DFT results

- chalcopyrite AgGaTe2, ε_biax = +1.5% in the (001) plane, all other strains zero: hybrid DFT (HSE06) electron effective mass m* 0.09 mₑ